Crystal; Case; Functional; Remark; Result
non-crystalline In–Ga–Zn oxide with [In]:[Ga]:[Zn] = 2:1:3; "In atom (bonded to 5 O; to 6 O without the defect; 2.32 Å from the defect) at an O vacancy (charge +2; the missing O was bonded to 2 In and 2 Zn; nearest metals Zn at 2.1 Å, In at 2.3 Å, In at 2.3 Å, Zn at 2.4 Å and Zn at 3.5 Å)"; DFT (r2SCAN); "such values missed their lab check, which had only other elements; a learned potential made the glass"; "quadrupole coupling C_Q of ¹¹⁵In 279 MHz; field-gradient asymmetry η 0.74"
amorphous In-Ga-Zn oxide (In:Ga:Zn = 3:2:1); In atom (bonded to 5 O at 2.10 to 2.39 Å), defect-free, quenched sample 8; HSE06 on r2SCAN geometries; "such values missed their lab check, which had only other elements; a learned potential made the glass"; quadrupole coupling C_Q of ¹¹⁵In 171 MHz
non-crystalline In₂O₃; "In atom (bonded to 6 O; 3.63 Å from the defect) at an O vacancy with one H 2.5 Å away (charge -1; as H on metal; the missing O was bonded to 3 In; the metals nearest to the vacant site are In at 1.7 Å, In at 2.0 Å, In at 2.5 Å, In at 3.3 Å and In at 4.0 Å)"; HSE06 on r2SCAN geometries; "such values missed their lab check, which had only other elements; a learned potential made the glass; it may ionize in a larger cell; metals trap two of the electrons, and in HSE06 such forms are almost never as stable as charge +1"; quadrupole coupling C_Q of ¹¹⁵In -200 MHz
amorphous In-Zn oxide (In:Zn = 1:3); "In atom (bonded to 5 O; to 6 O without the defect; 2.76 Å from the defect) at an O vacancy holding one H (charge -1; as H on metal; the missing O was bonded to 3 In and 1 Zn; nearest metals Zn at 1.8 Å, In at 1.9 Å, Zn at 2.0 Å, In at 2.8 Å and In at 3.7 Å)"; HSE06 on r2SCAN geometries; "such values missed their lab check, which had only other elements; a learned potential made the glass; it may ionize in a larger cell; metals trap two of the electrons, and in HSE06 such forms are almost never as stable as charge +1; includes a lasting rearrangement of the glass"; quadrupole coupling C_Q of ¹¹⁵In -266 MHz
amorphous In-Ga-Zn oxide (In:Ga:Zn = 2:3:1); "In atom (bonded to 6 O; to 5 O without the defect; 3.58 Å from the defect) at interstitial H (charge +1; as a hydroxyl; nearest metals Ga at 2.5 Å, In at 2.6 Å, In at 2.6 Å, In at 2.8 Å and Zn at 3.2 Å)"; LAK on r2SCAN geometries; "such values missed their lab check, which had only other elements; a learned potential made the glass; includes a lasting rearrangement of the glass"; quadrupole coupling C_Q of ¹¹⁵In 242 MHz
non-crystalline In–Ga–Zn oxide with [In]:[Ga]:[Zn] = 10:1:1; "In atom (bonded to 5 O; 3.48 Å from the defect) at an O vacancy holding one H (charge -1; as H on metal; the missing O was bonded to 3 In and 1 Zn; nearest metals In at 2.1 Å, In at 2.1 Å, Zn at 2.2 Å, In at 2.6 Å and Zn at 3.7 Å)"; DFT (r2SCAN); "such values missed their lab check, which had only other elements; a learned potential made the glass; it may ionize in a larger cell; metals trap two of the electrons, and in HSE06 such forms are almost never as stable as charge +1"; "quadrupole coupling C_Q of ¹¹⁵In -166 MHz; field-gradient asymmetry η 0.85"
amorphous oxide of In and Zn in the atomic ratio 5:1; "In atom (bonded to 6 O; 3.44 Å from the defect) at an O vacancy holding one H (charge +1; as H on metal; the missing O was bonded to 3 In and 1 Zn; nearest metals In at 2.1 Å, In at 2.2 Å, In at 2.6 Å, Zn at 3.3 Å and In at 3.4 Å)"; HSE06 on r2SCAN geometries; "such values missed their lab check, which had only other elements; a learned potential made the glass"; quadrupole coupling C_Q of ¹¹⁵In 282 MHz
amorphous oxide of In and Zn in the atomic ratio 1:2; In atom (bonded to 5 O at 2.02 to 2.27 Å), pristine, quenched model 7; DFT (r2SCAN); "such values missed their lab check, which had only other elements; a learned potential made the glass"; "quadrupole coupling C_Q of ¹¹⁵In 108 MHz; field-gradient asymmetry η 0.85"